First-principles data

| Compound | Case | Functional | Remark | Result |
|---|---|---|---|---|
| non-crystalline Al2O3 carrying 7.2 fluorine atoms per nm² of surface | surface Al atom (bonded to F and 3 O; 1.6 Å below the adsorbate-free surface's top heavy atom) beside intact adsorbed AlMe2Cl, surface concentration Γ = 0.90 nm⁻² | r2SCAN ΔSCF on r2SCAN+rVV10 geometries | its lab check passed, but had no case like this; one small patch, and a learned potential made the glass; the surface is metastable, as it has a lower form; a bond of the surface opens | aluminum 2p3/2 core-electron binding energy shift (ΔCEBE) from the same level in the substrate -0.13 eV; initial-state Al 2p3/2 chemical shift referenced to the substrate signal -0.53 eV; final-state contribution to the Al 2p3/2 core-level shift relative to the substrate peak 0.40 eV |
| V_O + F near the interface of a-SiO2 on a-InGaZnO4 (model 2) | z = 0.5 Å into amorphous InGaZnO4, with z = 0 at interface 1 | r²SCAN | one site in one model; includes a wider rearrangement of the stack; a lower structure may be missing; not checked against measurements | binding energy of F relative to a free F atom (positive if bound), Fermi level at the VBM of amorphous InGaZnO4 4.30 eV; F binding energy with EF at midgap of a-InGaZnO4 (free-atom reference, positive = bound) 5.06 eV; binding energy of F relative to a free F atom (positive if bound), Fermi level at the CBM of amorphous InGaZnO4 5.81 eV |